First-principles data

Fe (space group Pmmm)
functional: r²SCAN
maximum magnetic moment on an individual atom: 3.02 μ_B
magnetization: 2.59 T
magnitude of the spin polarization at the Fermi level: 63 %
energetic preference for ferromagnetism over the lowest-lying alternative ordering: 38 meV per magnetic atom
experimental value: Fe (Im-3m): saturation magnetisation 2.2 T (99% Fe); Fe (γ (fcc)): ordered moment 0.7 μB (for Fe, precipitates in fcc copper, 1.5-4.6 K, neutron diffraction)

Mg3CdV4F16 (space group Imm2)
functional: r²SCAN+U
remark: the magnetic order is undecided
maximum magnetic moment on an individual atom: 2.29 μ_B
magnetization: 0.00 T
energetic preference for ferromagnetism over the lowest-lying alternative ordering: -1 meV per magnetic atom

chalcopyrite MnSnAs2
functional: HSE06+D3
maximum magnetic moment on an individual atom: 4.27 μ_B
magnetization: 0.00 T
energetic preference for ferromagnetism over the lowest-lying alternative ordering: -71 meV per magnetic atom

HfNbTe4 (space group P2/m)
functional: r²SCAN
remark: the magnetic order is undecided
maximum magnetic moment on an individual atom: 0.74 μ_B
magnetization: 0.06 T
magnitude of the spin polarization at the Fermi level: 44 %
energetic preference for ferromagnetism over the lowest-lying alternative ordering: 2 meV per magnetic atom